When orthorhombic Mn2Co3Si in #65 is calculated with phonons alone in PBEsol, with the spins held in order, at 300 K, the phonon-limited resistivity at 300 K is 31.38 μΩ cm.